1. TlSbH2F8 (C2/m): r2SCAN+rVV10 shifted to the HSE06 gap onset of direct absorption at 1 per μm 6.00 eV, theoretical onset above band gap 0.45 eV, onset of direct absorption at 10 per μm 6.20 eV, direct absorption at 589 nm 0.00 per μm, efficiency of an ideal solar cell 0.5 μm thick by direct absorption 0.0 %
2. Gd2W3O12 (Pbcn): r2SCAN shifted to the HSE06 gap onset of direct absorption at 1 per μm 6.25 eV, theoretical onset above band gap 0.06 eV, onset of direct absorption at 10 per μm 6.35 eV, direct absorption at 589 nm 0.00 per μm, efficiency of an ideal solar cell 0.5 μm thick by direct absorption 0.0 %
3. C2H12F6N2Si (C2/c): r2SCAN+rVV10 shifted to the HSE06 gap onset of direct absorption at 1 per μm 9.75 eV, theoretical onset above band gap 0.61 eV, onset of direct absorption at 10 per μm 10.29 eV, direct absorption at 589 nm 0.00 per μm, efficiency of an ideal solar cell 0.5 μm thick by direct absorption 0.0 %
4. Mg2BN2Br (C2/c): r2SCAN shifted to the HSE06 gap onset of direct absorption at 1 per μm 5.30 eV, theoretical onset above band gap 0.69 eV, onset of direct absorption at 10 per μm 6.09 eV, direct absorption at 589 nm 0.00 per μm, efficiency of an ideal solar cell 0.5 μm thick by direct absorption 0.0 %